compound	system	method	remark	electromechanical coupling coefficient k_t² [%]
wurtzite-structure AlN with 8.33% of its cation sites occupied by Y	(0001) layer biaxially strained by -3%, one Al44Y4N48 quasirandom cell, no configurational averaging	GGA-PBEsol	the same calculation in r2SCAN+rVV10 missed its lab check	4.0